{"compound": "CdHgAsF", "space_group": "P6̄m2", "method": "PBE+D3(BJ)", "cell volume per atom [Å³ per atom]": 23.3}
{"compound": "Ge₂ScGaTe₅", "space_group": "P3m1", "method": "PET-OMat-S (machine-learned potential)", "remark": "doubtful: it includes the strain energy of another functional's geometry", "formation energy from the elements [eV/atom]": -0.42}
{"compound": "GeSi3", "space_group": "R3m", "method": "HSE06@PBE", "theoretical direct gap Eg,dir [eV]": 1.783}
{"compound": "Hf₂MoTiS₈", "system": "two-dimensional crystal", "method": "PBEsol", "density of states N(E) averaged over approximately EF ± 0.2 eV [states/eV per atom]": 0.456, "spin polarization around the Fermi energy [%]": 9.74, "highest spin moment of any atom [μ_B]": 0.349}